DFT results

SnGe (P-6m2), (0001)-oriented surface, 14.4 Å slab, dangling bonds saturated with H | GGA-PBEsol | density of electronic states g(E) within roughly 0.2 eV on either side of the Fermi level: 0.028 states/eV per atom
CoNiSi (F-43m), (110)-oriented surface, film thickness 7.6 Å | GGA-PBEsol | density of electronic states g(E) within roughly 0.2 eV on either side of the Fermi level: 1.131 states/eV per atom | spin polarisation near the Fermi level: -37.48 % | max. atomic spin moment m$_s$: 0.874 μB
NiW, (110) thin film, ca. 9 Å thick, outermost tungsten exchanged for manganese | r²SCAN | density of electronic states g(E) within roughly 0.2 eV on either side of the Fermi level: 0.695 states/eV per atom | spin polarisation near the Fermi level: -6.33 % | max. atomic spin moment m$_s$: 3.933 μB
Th$_2$Cu, (101) thin film, ca. 9 Å thick, outermost copper exchanged for gold | r²SCAN | density of electronic states g(E) within roughly 0.2 eV on either side of the Fermi level: 1.201 states/eV per atom
SrHfTe$_6$ (Amm2), ultrathin sheet, layer count 1 | r²SCAN+D3(BJ)-ATM | density of electronic states g(E) within roughly 0.2 eV on either side of the Fermi level: 0.339 states/eV per atom
tantalum phosphide (P-6m2), (11-20)-oriented surface, film thickness 6.6 Å | GGA-PBEsol (remark: doubtful) | density of electronic states g(E) within roughly 0.2 eV on either side of the Fermi level: 0.355 states/eV per atom
TaMoS$_4$ (Pm), ultrathin sheet, layer count 1 | LDA | density of electronic states g(E) within roughly 0.2 eV on either side of the Fermi level: 0.457 states/eV per atom
PtPd2 (I4/mmm), (001) surface, 17.8 Å film | GGA-PBEsol | density of electronic states g(E) within roughly 0.2 eV on either side of the Fermi level: 2.141 states/eV per atom